Computed values

BaCu3Ti4O12 (Im-3) by r2SCAN -> electron effective mass m* 2.10 mₑ
KTcCl3 (C2/c) by r2SCAN+rVV10 -> electron effective mass m* 18.00 mₑ
Rb3CeHo2S6 (C2/m) by r2SCAN+rVV10 -> electron effective mass m* 0.70 mₑ
C13H13ClCuN2O2 (P-1) by r2SCAN+rVV10 -> electron effective mass m* 43.00 mₑ
antimony oxychloride (SbOCl) (P2_1/c) by r2SCAN -> electron effective mass m* 1.40 mₑ
AcMnO2S (Cmcm) by r2SCAN -> electron effective mass m* 2.80 mₑ
Ag(O2)2F (C2/m) by r2SCAN+rVV10 -> electron effective mass m* 1.60 mₑ
MgMnVO4 (C2221) by r2SCAN+U -> electron effective mass m* 11.00 mₑ
Ba5Ta2O10 (Cmc2_1) by r2SCAN -> electron effective mass m* 0.93 mₑ
ScRhCl6 (C2) by r2SCAN+rVV10 -> electron effective mass m* 3.90 mₑ
K6CuF12 (R-3) by r2SCAN -> electron effective mass m* 9.90 mₑ
Rb3Ca2UO6 (C2/m) by r2SCAN+U -> electron effective mass m* 4.90 mₑ
Tl2Mn3Br8 (C2/m) by r2SCAN+U+rVV10 -> electron effective mass m* 4.80 mₑ
Rb3SrCd2Br9 (P-3m1) by r2SCAN+rVV10 -> electron effective mass m* 0.31 mₑ
Tm2S3 (Pnma) by r2SCAN -> electron effective mass m* 0.45 mₑ
Rb3Ti2Cl9 (Cmc2_1) by r2SCAN+U+rVV10 -> electron effective mass m* 5.80 mₑ
CsAgCu2Br4 (I222) by r2SCAN+rVV10 -> electron effective mass m* 0.48 mₑ
C6H5NS4 (P21/c) by r2SCAN+rVV10 -> electron effective mass m* 7.00 mₑ
Ba2Y2O5 (P4/mmm) by r2SCAN -> electron effective mass m* 0.73 mₑ
K3MnH6 (Fm-3m) by r2SCAN -> electron effective mass m* 2.10 mₑ
BaCa2MnSe4 (Cmcm) by r2SCAN+rVV10 -> electron effective mass m* 0.70 mₑ
Tl2B4O7 (P-1) by r2SCAN -> electron effective mass m* 4.30 mₑ
LiLaGeO4 (Pbcn) by r2SCAN -> electron effective mass m* 0.60 mₑ
Ba3In2(AsO4)4 (P21/c) by r2SCAN -> electron effective mass m* 0.43 mₑ
Mn2GaO4 (P4_122) by r2SCAN+U -> electron effective mass m* 3.50 mₑ
Ba2Mn2OSe2F2 (I4/mmm) by r2SCAN -> electron effective mass m* 1.00 mₑ
C10H4I2O3 (P-1) by r2SCAN+rVV10 -> electron effective mass m* 2.70 mₑ
CuCdAlS3 (Cm) by r2SCAN -> electron effective mass m* 0.22 mₑ
Cs3MgSn2Cl9 (P-3m1) by r2SCAN+rVV10 -> electron effective mass m* 0.50 mₑ
KLuSiS4 (P2_1) by r2SCAN -> electron effective mass m* 1.30 mₑ
Nd3Si2O8Cl (C2/c) by r2SCAN -> electron effective mass m* 1.10 mₑ
NaLa3GeS7 (P6_3) by r2SCAN -> electron effective mass m* 1.20 mₑ